Simulation summary

wurtzite AlN (space group No. 186), O–C complex (ON–CN), charge +1, spin 1/2, about C1 symmetry, nucleus: Al with 3 N at 1.87 to 1.91 Å and 1 C at 1.95 Å, 1.95 Å from the atom with the most spin; PBEsol on HSE06 geometries; aluminum-27 nuclear quadrupole coupling eQV_zz/h: 4.05 MHz; integrated spin magnetization in the atom's Voronoi volume: 0.025 electrons
corundum (Al₂O₃), La–C complex (LaAl–CO), charge -1, spin 1/2, about C1 symmetry, nucleus: Al with 5 O at 1.88 to 2.06 Å and 1 C at 1.89 Å, 1.89 Å from the atom with the most spin; HSE06; aluminum-27 nuclear quadrupole coupling eQV_zz/h: -15.7 MHz; electric field gradient asymmetry parameter: 0.19; integrated spin magnetization in the atom's Voronoi volume: 0.011 electrons; s-orbital spin population in the atom's PAW sphere: -0.004 electrons; PAW-sphere p spin population of the atom: -0.001 electrons; integrated d spin density inside the atomic PAW sphere: 0.005 electrons